- 2H-MoTe₂ (space group P63/mmc) with N replacing 1% of the Te atoms (2.6×10²⁰ cm⁻³), 3D bulk layered phase, charge-neutral ordered dopants, undoped r2SCAN+rVV10 cell, 3m dopant site: r2SCAN+rVV10 (remark: not checked against measurements) average N nearest-neighbor distance 1.993 Å, N displacement from the substitutional site 1.01 Å, net magnetisation per impurity atom 0.90 Bohr magnetons, mean nearest-neighbour distance at the substitution site in the pristine host 2.722 Å